Computed values

1. hydroxylated monoclinic HfO2(-111), with 2.3 terminal OH and 2.3 bridging OH per nm², surface Hf atom (bonded to 6 O, and to O of the adsorbate; 2.0 Å below the adsorbate-free surface's top heavy atom) beside intact adsorbed acetone, coverage 0.76 per nm²: HSE06 ΔSCF on r2SCAN+rVV10 geometries (remark: its lab check passed, but had no case like this; a bond of the surface opens; less sure for a transition metal in a compound) ΔEB(Hf 4f7/2) relative to the substrate line -0.01 eV